Computed values

1. ThAgNdTe4 (P2/m): r²SCAN+rVV10 (remark: 4f moments left out) net moment 0.00 μB/atom